With MS-B86bl, we obtain for D022 vanadium trialuminide a density of states within about 0.4 eV of the Fermi level of 0.258 states/eV per atom.
With PBEsol, we obtain for BaPdInGa [R3m] a formation energy of -0.5 eV per atom.
Calculations on orthorhombic BeZnMg$_{6}$S$_{8}$ [Amm2, No. 38] with r²SCAN50 yield a calculated band gap of 7.0 eV.
Calculations on S-site Se (site 1 of 6) in triclinic diantimony trisulfide [P$\bar{1}$, No. 2] (substitution level 1/24) with LDA (remark: doubtful: it includes the strain energy of another functional's geometry) yield a substitution energy of 0.3 eV.